## Nb2Pd (space group Fmmm)
PBEsol+DMFT results
computed energy band gap: 0.00 eV

## monoclinic palladium nickel germanide PdNi$_2$Ge$_2$ (space group No. 6), (010) face, 9.2 Å slab
GGA-PBEsol results
electronic DOS in a window of about ±0.2 eV centered on the Fermi energy: 0.566 states/eV per atom

## monoclinic intermetallic CoNi$_4$Al$_5$ (space group No. 12)
MEAM (force field) results
remark: doubtful: it relaxed to a cell whose proportions differ from the given one's by over 8%
lowest zone-centre optic mode frequency (negative when imaginary): 123.4 cm⁻¹

## orthorhombic Mg$_6$Ba$_2$SiGe$_2$ (space group No. 38)
LAK results
mean atomic volume: 26.5 Å³/atom

## monoclinic intermetallic Ba$_4$Sr$_3$Ca$_2$ (space group No. 12), (010) face, 10.0 Å slab
r²SCAN results
surface formation energy: 0.37 J/m2

## NiAgSe3 (space group C2/m), (010) surface, 11.6 Å film
MACE-MPA-0 (machine-learned potential) results
surface formation energy: 0.53 J/m2

## orthorhombic cesium rubidium palladium sulfide CsRbPdS$_2$ (space group No. 44)
GGA-PBEsol results
lowest zone-centre optic mode frequency (negative when imaginary): 50.72 cm⁻¹

## cubic strontium titanium ruthenium oxide Sr$_2$TiRuO$_6$ (space group No. 225)
HSE03 results
mean atomic volume: 11.9 Å³/atom

## MoSTe, freestanding sheet
r²SCAN results
computed largest energy gap near the Fermi level: 1.240 eV
computed occupied-unoccupied gap: 1.240 eV

## monoclinic hafnium tantalum niobium carbide HfTa$_2$Nb$_2$C$_5$ (space group No. 12), neutral C-site vacancy (next to 1 Hf, 3 Nb and 2 Ta), relative to the pure elements, supercell of 30 atoms
r2SCAN+SOC results
remark: doubtful: it includes the strain energy of another functional's geometry
E$_f$: 0.66 eV

## hexagonal Hf$_4$C$_2$SbAs (space group No. 187), (11$\bar{2}$0) face, 6.7 Å slab
r2SCAN+D3(BJ)-ATM results
electronic DOS in a window of about ±0.2 eV centered on the Fermi energy: 0.505 states/eV per atom

## orthorhombic strontium platinum hydride SrPtH$_4$ (space group No. 71), Au-on-Pt substitution, sublattice concentration 1/6
DFT-LDA results
remark: doubtful: it includes the strain energy of another functional's geometry
substitution energy: 1.58 eV

## Pt2Co3Cu3 (space group C222)
rev-vdW-DF2 results
electronic DOS in a window of about ±0.4 eV centered on the Fermi energy: 1.146 states/eV per atom
electron spin polarization in an energy window around E$_F$: -65.22 %
highest spin moment of any atom: 1.739 Bohr magnetons

## orthorhombic calcium arsenide CaAs$_2$ (space group No. 62), (010) face, 5.7 Å slab
r²SCAN results
remark: doubtful
work function φ: 4.09 eV

## tetragonal rubidium copper fluoride RbCuF$_3$ (space group No. 127), neutral Rb self-interstitial, 30-atom simulation cell
r2SCAN+D4+SOC results
electronic DOS in a window of about ±0.4 eV centered on the Fermi energy: 0.310 states/eV per atom

## orthorhombic Ta$_2$CN (space group No. 36)
r²SCAN results
E$_{form}$: -0.84 eV atom⁻¹

## cubic intermetallic LiNbRhIn (space group No. 216)
DFT-LDA results
remark: doubtful
m$_e$*: 0.29 m_e

## monoclinic nickel silver sulfide NiAgS$_4$ (space group No. 13)
r²SCAN results
a-axis lattice constant: 7.716 angstrom
unit cell dimension b: 3.980 angstrom
lattice parameter c: 8.436 angstrom

## Ag2AlBO4 (space group I-4), (100) surface, 4.8 Å film
DFT-LDA results
remark: doubtful: it includes the strain energy of another functional's geometry
surface formation energy: 1.37 J/m2

## orthorhombic titanium copper boride TiCuB (space group No. 63), Ga-on-B substitution, sublattice concentration 1/10
SOGGA results
electronic DOS in a window of about ±0.4 eV centered on the Fermi energy: 0.342 states/eV per atom

## cubic radium yttrium molybdenum oxide Ra$_2$YMoO$_6$ (space group No. 225), neutral Y antisite on the Ra site, 30-atom simulation cell
r²SCAN results
electronic DOS in a window of about ±0.4 eV centered on the Fermi energy: 0.471 states/eV per atom

## cubic chromium manganese cobalt silicide CrMnCoSi (space group No. 216)
GGA-PBEsol results
remark: doubtful
lowest zone-centre optic mode frequency (negative when imaginary): 254.0 cm⁻¹

## cubic strontium calcium germanide SrCaGe (space group No. 216)
PBEsol+D3(BJ) results
computed smallest valence-to-conduction band gap at the same k-point: 1.026 eV

## tetragonal GeS$_2$ (space group No. 137), Ru-on-Ge substitution, sublattice concentration 1/8
rev-vdW-DF2 results
remark: doubtful
substitution energy: 1.51 eV